Computed values

lithium zinc oxide (Li4ZnO3) [I-4m2] was studied in QSGW, where its QSGW direct band gap equals 7.63 eV. Li2SrMgSb2 [P-3m1] was studied in DFT-r2SCAN, where its calculated density equals 4.24 g cm⁻³, its ΔE vs. competing phases equals 38 meV/atom and its energy of cohesion equals 2.85 eV/atom.